Simulation summary

the reaction NH3* + Cl* → NH2* + HCl* on N/Ti-terminated TiN(100) by r2SCAN+rVV10//rev-vdW-DF2 (remark: the same calculation in rev-vdW-DF2 missed its lab check; freeing the products takes more than this barrier; a lower minimum lies just before the saddle; no saddle, and the path may rise further; a reactant or product has no intact minimum) -> energy of the proposed path's top above the separately adsorbed reactants 2.08 eV
surface reaction H₂O_ads + Cl_ads → HCl_ads + OH_ads on Si-terminated CoSi₂(111) by r2SCAN+rVV10//rev-vdW-DF2 (remark: the same calculation in rev-vdW-DF2 missed its lab check; a lower minimum lies just before the saddle; no saddle was found on the path; the top lies below the separated reactants or products) -> energy of the proposed path's top above the separately adsorbed reactants 0.36 eV
MoO₂Br₂* + H* → MoO₂Br* + HBr* on Mo(110) (5.3 H/nm² precoverage), A = 1.12 nm² by r2SCAN+rVV10//rev-vdW-DF2 (remark: the same calculation in rev-vdW-DF2 missed its lab check on clean surfaces' barriers; it may split as it lands; no saddle, and the path may rise further) -> energy of the proposed path's top above the separately adsorbed reactants 2.65 eV
reaction HI* + O* → OH* + I* on Al/Co-terminated CoAl(110) by optB88-vdW//rev-vdW-DF2 (remark: the same calculation in rev-vdW-DF2 missed its lab check; no saddle was found on the path) -> energy of the proposed path's top above the separately adsorbed reactants 0.09 eV
reaction HCl* + O* → OH* + Cl* on Mo/N-terminated β-Mo2N(001) by rev-vdW-DF2 (remark: this method missed its lab check; no saddle, as the path falls straight to the products; the top lies below the separated reactants or products) -> energy of the proposed path's top above the separately adsorbed reactants -0.50 eV
Langmuir–Hinshelwood reaction of Ta(NH₂)Br* with H* yielding Ta(NH₂)* and HBr* on N-terminated epsilon-TaN(101̄1) by RPBE//rev-vdW-DF2 (remark: probably too high; no saddle, and the path may rise further) -> energy of the proposed path's top above the separately adsorbed reactants 3.30 eV
surface reaction Al(CH₃CH(CH₂)CH₃)2(ads) + ScBr₃(ads) → Al(CH₃CH(CH₂)CH₃)2Br(ads) + ScBr₂(ads) on Al/Sc-terminated Al₃Sc(111) by r2SCAN+rVV10//rev-vdW-DF2 (remark: the same calculation in rev-vdW-DF2 missed its lab check; no saddle was found on the path) -> energy of the proposed path's top above the separately adsorbed reactants 0.96 eV
reaction CuI* + BH2* → Cu* + BH2I* on Cu(111) by optB88-vdW//rev-vdW-DF2 (remark: the same calculation in rev-vdW-DF2 missed its lab check; no saddle was found on the path; a reactant or product has no intact minimum) -> energy of the proposed path's top above the separately adsorbed reactants 0.24 eV
ZnBr* + H* → Zn* + HBr* on the W(110) surface by rev-vdW-DF2 (remark: this method missed its lab check; a lower path, on which other bonds change too, may exist; no saddle, and the path may rise further) -> energy of the proposed path's top above the separately adsorbed reactants 2.08 eV
surface reaction between IrCl(CO)₃* and Zn(C₂H₅)* giving Zn(C₂H₅)Cl* and Ir(CO)₃* on iridium (111) by r2SCAN+rVV10//rev-vdW-DF2 (remark: the same calculation in rev-vdW-DF2 missed its lab check; no saddle, and the path may rise further) -> energy of the proposed path's top above the separately adsorbed reactants 0.16 eV
Ta(CH₃)₃Cl₂* + AlCl₂* → Ta(CH₃)₃Cl* + AlCl₃* step on the (110) surface of Al₃Ta with Al termination by optB88-vdW//rev-vdW-DF2 (remark: the same calculation in rev-vdW-DF2 missed its lab check; an adsorbed state has a lower form, perhaps behind a barrier; the barrier may be too low, as DFT didn't follow the whole path; no saddle, as the path falls straight to the products) -> energy of the proposed path's top above the separately adsorbed reactants 0.30 eV
H₂O* + I* → HI* + OH* on the Si-terminated IrSi(011) surface (b < a < c) by RPBE//rev-vdW-DF2 (remark: a lower minimum lies just before the saddle; probably too high; no saddle, and the path may rise further; the top lies below the separated reactants or products) -> energy of the proposed path's top above the separately adsorbed reactants 0.44 eV
the reaction NH2* + O* → NH* + OH* on Ni/Si-terminated NiSi(111) by r2SCAN+rVV10//rev-vdW-DF2 (remark: the same calculation in rev-vdW-DF2 missed its lab check; no saddle was found on the path) -> energy of the proposed path's top above the separately adsorbed reactants 0.70 eV
the reaction Ru(EtCp)(dmpd)* + O* → Ru(cyclo[C(CHCH3)CHCHCHCH])(dmpd)* + OH* on Ru(0001) precovered with 5.0 O per nm², 1.59 nm² cell, dmpd: 2,4-dimethylpentadienyl by optB88-vdW//rev-vdW-DF2 (remark: the same calculation in rev-vdW-DF2 missed its lab check on clean surfaces' barriers; no saddle, and the path may rise further) -> energy of the proposed path's top above the separately adsorbed reactants 1.51 eV
reaction Co(EtCp)2* + O* → Co(cyclo[C(CHCH3)CHCHCHCH])(EtCp)* + OH* on Co(0001) by RPBE//rev-vdW-DF2 (remark: no saddle, and the path may rise further; the top lies below the separated reactants or products) -> energy of the proposed path's top above the separately adsorbed reactants 1.05 eV
reaction TiBr4* + SiI3* → TiBr3* + SiBrI3* on Si-terminated TiSi(210) (axes b < c < a) by optB88-vdW//rev-vdW-DF2 (remark: the same calculation in rev-vdW-DF2 missed its lab check; an adsorbate has partly split; close to its periodic image, so may depend on the cell's size; a lower path, on which other bonds change too, may exist; a much lower path may exist; no saddle was found on the path) -> energy of the proposed path's top above the separately adsorbed reactants 1.67 eV
adsorbed HI + adsorbed F → adsorbed HF + adsorbed I over Rh(111) by r2SCAN+rVV10//rev-vdW-DF2 (remark: the same calculation in rev-vdW-DF2 missed its lab check; no saddle, as the path falls straight to the products; the slab's lower magnetic state isn't used; the top lies below the separated reactants or products) -> energy of the proposed path's top above the separately adsorbed reactants -0.05 eV
the reaction RhCl(PF3)2* + AlH2* → Rh(PF3)2* + AlH2Cl* on Al/Rh-terminated RhAl(110) by optB88-vdW//rev-vdW-DF2 (remark: the same calculation in rev-vdW-DF2 missed its lab check; the barrier may be far too high, as the path may not begin at the reactant's lowest pose; no saddle was found on the path) -> energy of the proposed path's top above the separately adsorbed reactants 0.59 eV
the reaction Al(CH3)2Cl* + RuCl2(CO)3* → Al(CH3)2Cl2* + RuCl(CO)3* on Al-terminated RuAl(100) by r2SCAN+rVV10//rev-vdW-DF2 (remark: the same calculation in rev-vdW-DF2 missed its lab check; close to its periodic image, so may depend on the cell's size; no saddle, as the path falls straight to the products) -> energy of the proposed path's top above the separately adsorbed reactants 0.14 eV
surface reaction AlF(ads) + H(ads) → Al(ads) + HF(ads) on Al/Ni-terminated NiAl(110) by optB88-vdW//rev-vdW-DF2 (remark: the same calculation in rev-vdW-DF2 missed its lab check; no saddle was found on the path; the top lies below the separated reactants or products) -> energy of the proposed path's top above the separately adsorbed reactants 2.32 eV
surface step MoI₄* + SiH₃* → MoI₃* + SiH₃I* on the silicon-terminated (112) face of tetragonal MoSi₂ by rev-vdW-DF2 (remark: this method missed its lab check; a lower path, on which other bonds change too, may exist; no saddle, as the path falls straight to the products; further bonds break past the saddle) -> energy of the proposed path's top above the separately adsorbed reactants 0.28 eV